Simulation summary

Compound	Case	Functional	Remark	Result
OH,H-co-terminated Si(100)-(2×1), one OH and one H per dimer, with same-side placement of every OH in the row	etch step (*Si)2(*SiH)Si(OH) + HF(g) + HF(g) → (*Si)2SiF(OH) + *SiH2 + HF(g) (HF breaking the Si-Si dimer bond, with a second HF as the proton's relay), lateral cell area of 1.18 nm²	ωB97M-V//r2SCAN+rVV10	r2SCAN+rVV10 missed its lab check on barriers; a higher saddle may lie on the way; the surface is metastable, as it has a lower form	activation energy from the adsorbed state 2.14 eV; transition-state energy relative to the separated reactants 0.82 eV; reverse activation barrier relative to the adsorbed products 2.81 eV
amorphous In-Zn mixed oxide with a molar In-to-Zn ratio of 1:3	O atom (bonded to 1 In and 3 Zn; 2.56 Å from the defect) at an O vacancy holding one H (charge -1; as H on metal; the missing O was bonded to 1 In and 3 Zn; nearest metals In at 1.7 Å, Zn at 1.9 Å, Zn at 2.0 Å, Zn at 2.2 Å and Zn at 3.1 Å)	r2SCAN meta-GGA	such values missed their lab check; a learned potential made the glass; it may ionize in a larger cell; metals trap two of the electrons, and in HSE06 such forms are almost never as stable as charge +1	nuclear quadrupole coupling constant C_Q of ¹⁷O -1.48 MHz; quadrupolar asymmetry 0.59